Simulation summary

| compound | symmetry | functional | calculated energy gap [eV] |
|---|---|---|---|
| TiSi3O8 | P3m1 | HSE06 | 6.01 |